Calculated properties

compound  space group  system  theory  remark  substitution energy [eV]
AlB2-type scandium diboride  P6/mmm  Sb substitutional on Sc, site fraction 1/8  MACE-MPA-0 (machine-learned potential)  -  4.9
YZr₂Zn₉  C2/m  Na substitutional on Zr, site fraction 1/6  GAM  doubtful: it includes the strain energy of another functional's geometry  2.4
Zr3NbTe8  R-3m  Al substituting for Nb, 1 in 4  DFT (r2SCAN)  doubtful: it includes the strain energy of another functional's geometry  0.6
tungstia  P4̄2₁m  Zr substitutional on W, site fraction 1/8  DFT-PBEsol  -  0.9
CaScAu₄Al₂  R3̄m  Ga substitutional on Al, site fraction 1/8  r2SCAN+D3(BJ)  -  0.2
YbNiSb  F-43m  Co substituting for Ni, 1 in 8  optB88-vdW  doubtful: it includes the strain energy of another functional's geometry  0.8
Y₂ZrSb₃  I4/mmm  Pb substitutional on Sb (next to 2 Y and 4 Zr), site fraction 1/15  DFT-PBEsol  -  0.9
ZnP₂O₄H₄  Pmma  Cl substitutional on O (2-fold site), site fraction 1/16  optPBE-vdW  doubtful: it includes the strain energy of another functional's geometry  4.3
Li2CuAs  P-3m1  Cd substituting for Li, 1 in 36  GAM  doubtful: it includes the strain energy of another functional's geometry  1.5
rocksalt lead monoselenide  Fm3̄m  Hf substitutional on Pb, site fraction 1/16  optB88-vdW  doubtful: it includes the strain energy of another functional's geometry  -0.1
bridgmanite (MgSiO3)  Pnma  Pb substituting for Mg, 1 in 8  DFT-PBEsol  -  6.5
SrPSe3  P21/c  S substituting for Se (site 2 of 3), 1 in 24  r2SCAN+D3(BJ)-ATM  -  -0.4
InSbSnS  R3m  Ga substituting for In, 1 in 8  DFT (r2SCAN)  -  0.2
Mg₃Y₂Cu  R3̄m  Ca substitutional on Y, site fraction 1/8  r2SCAN+SOC  -  0.2
HfTaNi₆  P6̄m2  Pt substitutional on Ni (site 1 of 2), site fraction 1/18  optB86b-vdW  doubtful: it includes the strain energy of another functional's geometry  -0.6
TaRuPd₂  P4/mmm  Fe substitutional on Ru, site fraction 1/8  hybrid DFT (HSE06)  doubtful: it includes the strain energy of another functional's geometry  -0.2